DFT results

When the protolysis reaction RhCl3(g) + (CH3)3CNH2(g) → Rh((CH3)3CNH)Cl2(g) + HCl(g) is calculated with ωB97X-D3(BJ) (remark: a ground state's spin is unsure), the Δ_rS(298 K, 1 bar) is -7.1 J/(mol K) and the ΔZPVE from reactants to products is -13.3 kJ/mol.
We ran ωB97X-D3(BJ) on the reaction of ScCl3 with CH3CH2OH to form Sc(CH3CH2O)Cl2 and HCl in the gas phase and found that its Δ_rS(298 K, 1 bar) is 2.7 J/(mol K) and its ΔZPVE from reactants to products is -11.0 kJ/mol.
We ran PBE0-D3(BJ) on the gas-phase reaction Ag(iPr-amd) + H2O → Ag(OH) + HiPr-amd (iPr-amd: N,N'-diisopropylacetamidinato) (remark: not checked against measurements) and found that its ΔS_rxn at 298 K and 1 bar is 31 J/(mol K).
When the reaction of Pt(CH2CHCH2)2 with CH3CH2OH to form Pt(CH2CHCH2)(CH3CH2O) and CH3CHCH2 in the gas phase is calculated with ωB97X-D3(BJ), the Δ_rS(298 K, 1 bar) is 25.6 J/(mol K) and the ΔZPVE from reactants to products is -1.7 kJ/mol.